DFT results

COTe in R3m by rev-vdW-DF2 => calculated band gap 2.56 eV
MnAlCl₆ in C2/m by r2SCAN+rVV10 => volume 22.3 Å³/atom